Simulation summary

Ti4S6TeSe (Cm, No. 8) by optB88-vdW (remark: doubtful: it includes the strain energy of another functional's geometry) => formation energy -1.53 eV per atom
ZrSrBa5O8 (Immm, No. 71) by rigid-ion Morse (force field) => shear modulus (Hill average) 32.55 GPa, Young's modulus (Hill average) 82.47 GPa, highest zone-centre vibration of the computed cell 652.8 cm⁻¹, energy of mixing from Sr6ZrO8 and Ba6ZrO8 in the Fm-3m structure 7.414 meV/atom, Poisson's ratio (Hill average) 0.267, longitudinal speed of sound in a polycrystal 4.370 km/s
Al2In2N3P (Pm, No. 6), neutral In_P, 32-site supercell by HISS => density of states within about 0.4 eV of the Fermi level 0.015 states/eV per atom
Ir4Mg (I4/m, No. 87), (110) facet, t_film = 17.2 Å by OFR2 => work function 5.09 eV